* PtZnMgO4 (Imma): DFT-r2SCAN ΔHf -1.65 eV/atom